Calculated properties

At the GGA-PBE level, luzonite AlGa₃As₄ shows a computed electronic band gap of 0.53 eV. When Ga0.75Al0.25As (alloy, F-43m) is measured, the band gap is 1.81 eV (film, 300 K, direct, reflectivity).